Computed values

CsTlTe (11-20) in P3m1, #156, d_slab = 12.4 Å / DFT-LDA / E_vac − E_CBM: 2.87 eV
Sr2Ca (1 1 0) in I4/mmm, #139, d_slab = 14.5 Å / DFT (PBEsol) / density of states N(E) averaged over approximately E_F ± 0.2 eV: 1.299 states/eV per atom
Y2Co3Ge in P63/mmc / PET-OMat-S (machine-learned potential) / enthalpy of formation: -0.37 eV/atom
HfSbSe4 in C2/m, neutral Sb-on-Hf antisite, 36-atom cell / HSE06+D3(BJ) / density of states N(E) averaged over approximately E_F ± 0.4 eV: 0.274 states/eV per atom
ZrCuSn in P-6m2, #187 / vdW-DF2 / density of states N(E) averaged over approximately E_F ± 0.2 eV: 0.459 states/eV per atom
Hf2PtGe2 (0 1 0) in C2/m, #12, d_slab = 4.0 Å / HSE06 hybrid DFT / density of states N(E) averaged over approximately E_F ± 0.2 eV: 0.437 states/eV per atom
YIrZn in P31m, neutral Y-on-Ir antisite (next to 3 Y and 6 Zn), 27-atom cell, from the pure elements / TM (remark: doubtful: it includes the strain energy of another functional's geometry) / E_form: 2.73 eV
InSiTe3 in C2/m, sheet, 2 layers / HSE06+D3 / mean nearest-neighbour distance: 2.561 angstrom / height difference Δz between the highest and lowest atoms: 11.16 angstrom / mean interlayer distance: 7.388 angstrom
Mg3WN3 in Cmcm, #63 / DFT (PBEsol) / θ_D^el: 561.1 K
Mn4FePtNi4, (110) film, about 9 Å thick (on the ordered crystal's own axes), with Co for the outermost Mn / HSE06 hybrid DFT / net magnetic moment μ: 2.18 μB per atom
Co3Zn (10-10) in R-3m, #166, d_slab = 4.3 Å / HSE06 hybrid DFT (remark: doubtful: it includes the strain energy of another functional's geometry) / surface energy: 1.69 J m-2
Sc4S3 in Cmmm, #65 / DFT (PBEsol) / volume: 18.6 Å³/atom
Pd4CuNiIn6 in I4/mmm / DFT (PBEsol) / incompressibility: 131 GPa
TaCoCuAl (1 1 0) in F-43m, #216, d_slab = 4.2 Å / r2SCAN meta-GGA / ionisation energy: 4.64 eV
Zn3S2Se in Cmc21, (110) surface, 11.3 Å film / PBEsol+D3(BJ) (remark: doubtful: it includes the strain energy of another functional's geometry) / surface energy: 0.69 J m-2
RaAlSiH in P3m1, #156 / DFT (PBEsol) / volume: 21.7 Å³/atom